Simulation summary

LaCoC2 (Cc), (010)-oriented surface, film 5.4 angstroms in thickness by AM05 (remark: doubtful: it includes the strain energy of another functional's geometry) => surface energy 1.44 J/m²
cubic ZrV2O7 (Pa-3), bismuth dopant on a zirconium site, 1-in-4 replacement by GGA-PBEsol (remark: doubtful: the moment doesn't fit the electron count, so bands are partly filled on this k-mesh) => net spin moment of the cell 0.739 μB, largest spin moment on one atom 0.113 μB